Calculated properties

| compound | symmetry | theory | shear modulus [GPa] | Young's modulus [GPa] |
|---|---|---|---|---|
| tetragonal B2Co5Fe8 | I4_1/amd, no. 141 | r2SCAN | 125 | 311 |